Computed values

Calculations on stannite Ag₂ZnSnTe₄ with r²SCAN+rVV10 yield a stiffness coefficient c11 of 56.9 GPa, a stiffness coefficient c12 of 40.6 GPa, a stiffness coefficient c13 of 40.5 GPa, a stiffness coefficient c33 of 61.5 GPa, a stiffness coefficient c44 of 19.7 GPa and a stiffness coefficient c66 of 21.7 GPa.